Calculated properties

Calculations on a surface Hf atom (bonded to 3 O and 2 F, and to F of the adsorbate; 3.4 Å below the adsorbate-free surface's top heavy atom) beside reacted NF3 (split into NO (with O from the slab, with no bond to the surface) and 3 × F (on Hf)) on amorphous HfO$_2$ surface with F at an areal density of 6.7 atoms/nm² (coverage 0.84 × 10¹⁴ cm⁻²) with HSE06 ΔSCF on r2SCAN+rVV10 geometries (remark: its lab check passed, but had no case like this; one small patch, and a learned potential made the glass; the surface is metastable, as it has a lower form; its calibration, in a metal, may not carry over; other products may be lower; less sure for a transition metal in a compound) yield a Hf 4f7/2 binding energy (referenced to the vacuum level of the adsorbate-free surface, calibrated to one measured line) of 23.10 eV.